Calculated properties

compound & symmetry & system & functional & result \\
\hline
CdGeI6 & P312 & two-dimensional structure, 4 ML & r²SCAN+D3(BJ) & EA 6.10 eV \\
epsilon-HfH2 & - & (100) surface plane, thickness t = 5.2 Å & PBE+SOC & near-Fermi-level density of states (DOS, window half-width ≈ 0.2 eV) 0.316 states/eV per atom \\
ruthenium telluride (RuTe2) & Pa-3 & In incorporated on the Ru sublattice, dopant: In, 25% & r2SCAN meta-GGA & near-Fermi-level density of states (DOS, window half-width ≈ 0.4 eV) 0.411 states/eV per atom \\
3C-SiC & F-43m & (110) surface plane, 6.2 Å thick hydrogen-passivated film & DFT (PBEsol) & EA 2.80 eV \\